Calculated properties

the reaction cyclo[CH2CH2CHCHCH2CHCHCH]* + O* → cyclo[CH2CHCHCH2CHCHCHCH]* + OH* on Cu(111) by RPBE//rev-vdW-DF2 (remark: not checked against measurements) => energy of reaction with all species adsorbed separately 0.32 eV